amorphous SiO2 with 4.1 OH per nm², reaction Ru(PhEt)(Et-chd) → Ru(PhEt)* + Et-chd (Ru(PhEt)(Et-chd) = (1-ethyl-1,4-cyclohexadiene)(ethylbenzene)ruthenium) at a full inhibitor layer of (dimethylamino)trimethylsilane (bound by SiMe3(NMe2) + H* → SiC3H9* + C2H7N; 2.8 per nm²), less one molecule per cell,, 1.45 nm² cell, gas at 10 Pa
functional: transition-state theory on rev-vdW-DF2//r2SCAN+rVV10
remark: not checked against measurements; from a constrained structure, not a true saddle; one patch of a glass that a learned potential made; the constraint may raise the top; the slab has a lower form; the top is only rough; with estimated vibrations
log10[k(250 °C)/s⁻¹] for the adsorbed precursor state reacting: -18.5

amorphous Si3N4 with 4.3 NH2 and 4.3 NH per nm², reaction N-H* + Mo(NMe2)4 → N-Mo(NMe2)3* + HNMe2 (Mo(NMe2)4 = tetrakis(dimethylamido)molybdenum) at a full inhibitor layer of acetylacetone (enol) (bound by Hacac + NH2* → C5H7O2* + NH3; 3.4 per nm²), 1.16 nm² cell, gas at 10 Pa
functional: transition-state theory on rev-vdW-DF2//r2SCAN+rVV10
remark: not checked against measurements; from a constrained structure, not a true saddle; its edge-sharing tetrahedra may be unusually reactive; its electronic state is in doubt; one patch of a glass that a learned potential made; the slab has a lower form; with estimated vibrations
log10[k(250 °C)/s⁻¹] for the adsorbed precursor state reacting: -58.4